First-principles data

formula	symmetry	case	functional	remark	defect formation enthalpy ΔHf [eV]
YSc5N6	P4/mmm, no. 123	V_Sc[0] center (site 2 of 3), 48-atom host supercell, chemical potentials taken from the elemental phases	r2SCAN+D3(BJ)-ATM	-	10.26
Mg2Ga3AlO8	C2/m, no. 12	V_O[0] center (next to 1 Al, 2 Ga and 1 Mg), 28-atom host supercell, chemical potentials taken from the elemental phases	optB88-vdW	doubtful: it includes the strain energy of another functional's geometry	5.38
Ba3FeTa2O9	P-3m1, no. 164	V_O[0] center (next to 2 Ta), 30-atom host supercell, chemical potentials taken from the elemental phases	MS0	doubtful: it includes the strain energy of another functional's geometry	6.21
Ta2NbAl9	I4/mmm, no. 139	Al_Nb[0] center, 48-atom host supercell, chemical potentials taken from the elemental phases	PET-MAD-S 1.6 (machine-learned potential)	-	2.94
Zr5Ti5Ge6	Amm2, no. 38	V_Zr[0] center (next to 5 Ge, 5 Ti and 5 Zr), 32-atom host supercell, chemical potentials taken from the elemental phases	r2SCAN+SOC	doubtful: it includes the strain energy of another functional's geometry	3.48
Pb4SnS5	C2/m	neutral S interstitial, 30-atom cell, from the pure elements	HSE06	doubtful: it includes the strain energy of another functional's geometry	1.44
PdNi3Ga3Al	R3, no. 146	Pd_Al[0] center, 32-atom host supercell, chemical potentials taken from the elemental phases	MACE-MPA-0 (machine-learned potential)	-	1.19
Ca2PdIn	P4/mmm, no. 123	Ca_Pd[0] center, 32-atom host supercell, chemical potentials taken from the elemental phases	PBEsol	-	1.99
Y2Ni3Cu	P63/mmc	neutral Y vacancy, 36-atom cell, from the pure elements	PET-OMat-S (machine-learned potential)	-	0.35
CsNa2CuS2	I4mm	neutral Cu vacancy, 30-atom cell, from the pure elements	PBEsol	-	1.17
Zn8S5Se2Te	P3m1, no. 156	V_Se[0] center (site 1 of 2), 48-atom host supercell, chemical potentials taken from the elemental phases	PBEsol	-	3.40
Zn8S4Se3Te	Pmm2, no. 25	V_Zn[0] center (site 5 of 5), 32-atom host supercell, chemical potentials taken from the elemental phases	r²SCAN	-	3.90
Cs2MgCdBi2	P-4m2	neutral Cs vacancy, 24-atom cell, from the pure elements	HSE06	doubtful: it includes the strain energy of another functional's geometry	1.64
Zr3V2Ge3	P63/mcm	neutral V vacancy, 32-atom cell, from the pure elements	r2SCAN+D3(BJ)-ATM	-	2.32
Y2ScGa6	P-31m, no. 162	Ga_Sc[0] center, 54-atom host supercell, chemical potentials taken from the elemental phases	PET-OMat-S (machine-learned potential)	-	2.60
LaCoPoO6	P312, no. 149	He_i[0] center, 27-atom host supercell, chemical potentials taken from the elemental phases	HSE06	doubtful: it includes the strain energy of another functional's geometry	0.75